Al$_2$Lu in Fd$\bar{3}$m, (O$_{i}$ + V$_{Al}$) complex / PBEsol (remark: not checked against measurements) / formation energy relative to the most stable O site in the extreme Al-rich limit, where a native defect has zero formation energy 1.81 eV / formation energy relative to the most stable O site in the extreme Lu-rich limit, where a native defect has zero formation energy 0.79 eV / E$_f$ − E$_f$,min for O sites at mid-range chemical potentials 1.30 eV
Al$_5$W in P6$_3$22, (O$_{i}$ + V$_{Al}$) complex, V_Al on Wyckoff 6g / r2SCAN (remark: not checked against measurements) / formation energy relative to the most stable O site in the extreme Al-rich limit, where a native defect has zero formation energy 1.48 eV / formation energy relative to the most stable O site in the extreme W-rich limit, where a native defect has zero formation energy 0.95 eV / E$_f$ − E$_f$,min for O sites at mid-range chemical potentials 1.21 eV